Calculated properties

Compound, System, Theory, Remark, Energy of the transition state relative to the gas-phase reactant [eV]
conversion of adsorbed Ru(cymene)(chd) into adsorbed Ru(cyclo[C(CH(CH2)(CH3))CHCHC(CH3)CHCH])(chd) and adsorbed H on Ru(10-15) precovered with 5.9 CO per square nanometre, "1.69 nm² cell, chd: 1,3-cyclohexadiene, cymene: p-cymene", RPBE//rev-vdW-DF2, any barrier to entering the layer is left out, 2.46